formula & space group & system & theory & remark & result \\
\hline
intermediate of the gas-phase silylation Ir(acac)(CO)2 + SiH2Cl2 → Ir(SiHCl2)(CO)2 + Hacac & - & singlet, whose only reacting bonds are the old Ir-O and the new Ir-Si; Hacac: acetylacetone (enol), acac: acetylacetonate & PBE0-D3(BJ)//ωB97X-D3(BJ) & not checked against measurements & enthalpy relative to the separated reactants at 298 K -52.4 kJ mol⁻¹ \\
antipolar orthorhombic (Pbca) HfO2 & - & clamped to the polar phase's (111) plane at +1% biaxial strain, in its own lowest orientation & HSE06 on r2SCAN+rVV10 geometries & not checked against measurements & calculated energy gap 5.97 eV \\
Si$_{2}$N$_{2}$O & Cmc2$_{1}$, #36 & P atom occupying a Si lattice site, energetically preferred configuration in each charge state & hybrid DFT (HSE06) & not checked against measurements & defect level E(+1/-1) − E$_{v}$, hydrostatic strain with ΔV/V₀ = -1.5% 4.751 eV; defect level E(+1/-1) − E$_{v}$, hydrostatic strain with ΔV/V₀ = +1.5% 4.560 eV; ε(+1/-1) − E$_{VBM}$ at -2% biaxial (001) strain 4.944 eV; ε(+1/-1) − E$_{VBM}$ at +2% biaxial (001) strain 4.412 eV; (+1/-1) charge transition level above the VBM at -1% strain under uniaxial stress along [100] 4.690 eV; (+1/-1) charge transition level above the VBM at +1% strain under uniaxial stress along [100] 4.610 eV \\
reaction TiCl4(g) + 2 SiHCl3(g) + 4 H2(g) → TiSi2(s) + 10 HCl(g) & - & - & r2SCAN+rVV10//rev-vdW-DF2 & this method missed its lab check, putting depositions too far uphill & E$_{elec}$(products) − E$_{elec}$(reactants) 8.08 eV; Gibbs free energy change at 200 °C for gaseous reactants and products each at 1 bar 6.07 eV; Gibbs free energy change at 300 °C for gaseous reactants and products each at 1 bar 5.65 eV; Gibbs free energy change at 400 °C for gaseous reactants and products each at 1 bar 5.24 eV \\